Simulation summary

At the DFT (PBEsol) level, Mg2CdHgSe4 (magnesium cadmium mercury selenide) (I-4, tetragonal) shows an incompressibility of 49 GPa.

At the PET-OMat-S (machine-learned potential) level, SrCa3Au2Zn6 (Pm) shows an incompressibility of 44 GPa.

According to PET-OMat-S (machine-learned potential), CaLa2Ni4Ga2 (C2/m) has an incompressibility of 75 GPa.

At the SevenNet-l3i5 (machine-learned potential) level, TaNb3Co4P4 (tantalum niobium cobalt phosphide) (Pm, monoclinic) shows an incompressibility of 235 GPa.

At the PET-OMat-S (machine-learned potential) level, CsReCl6 (cesium rhenium chloride) (R-3, rhombohedral) shows an incompressibility of 6 GPa.

At the PET-OMAD-S (machine-learned potential) level, CaInClBr2 (Cmcm, orthorhombic) shows an incompressibility of 23 GPa.

At the MACE-MPA-0 (machine-learned potential) level, TiCo4Ge6 (titanium cobalt germanide) (I-42m, tetragonal) shows an incompressibility of 153 GPa.

At the DFT (PBEsol) level, the Mg-Pd-Zn compound MgPd2Zn (P4/mmm, tetragonal) shows an incompressibility of 130 GPa.